formula, system, method, remark, energy of the pre-reaction complex relative to the gas-phase molecule and the bare glass [eV]
a-SiCN:H with 39 at.% H (modeled as Si36N22C28H54), "reaction Si-C + HCl → Si-Cl + H-C of one molecule with one Si-C bond, attack at the Si of one SiN2C2 unit, 1.92 Å bond picked for low saddle-point energy, leaving C attached to 1 H and 3 Si at 93°, 102° and 146° to this bond", PBE0-D3(BJ) on r2SCAN+rVV10 geometries, not checked against measurements; the glass is a bond-switching model, -0.36